Calculated properties

compound	space group	theory	calculated energy band gap [eV]
Rb₂HgF₈	No. 12	r2SCAN	1.06
cubic barium hafnium sulfide	-	HSE06	1.44